Simulation summary

When the etch reaction MgCl2(s) + H2(g) → MgHCl(g) + HCl(g) of MgCl2 bulk phase (space group R-3m) is calculated with r²SCAN+rVV10, the overall reaction energy per atom removed is 4.59 eV.

We ran RPBE//r²SCAN+rVV10 on the reaction Hf* + 4 F* + 3 SiCl4(g) → Hf vacancy + HfFCl3(g) + 3 SiFCl3(g) at a top Hf atom (originally bonded to 6 F) on amorphous HfOF2 (1.39 nm² cell) (remark: r2SCAN+rVV10 missed its lab check on which materials etch; one site of one small amorphous model) and found that its overall reaction energy per atom removed is 0.04 eV.

We ran rev-vdW-DF2//r²SCAN+rVV10 on the reaction Co* + 2 Cl* + CH4(g) → CoCl(CH3)(g) + HCl(g) at the added Co atom (originally bonded to 4 Cl) on CoCl2(10-14) with one added CoCl2 unit (1.49 nm² cell) (remark: r2SCAN+rVV10 missed its lab check on which materials etch; its electronic state is in doubt) and found that its overall reaction energy per atom removed is 3.15 eV.

We ran rev-vdW-DF2//r²SCAN+rVV10 on the reaction Hf* + 4 Cl* + 2 HBr(g) → Hf vacancy + HfCl2Br2(g) + 2 HCl(g) at a top Hf atom (originally bonded to 4 O and 3 Cl) on chlorinated monoclinic HfO2(-111) surface at a Cl coverage of 9.2 nm⁻² (simulation cell with a 1.31 nm² cross-section parallel to the surface) (remark: r2SCAN+rVV10 missed its lab check on which materials etch; includes the strain of a crowded layer; may include a rearrangement of the surface) and found that its overall reaction energy per atom removed is 0.80 eV.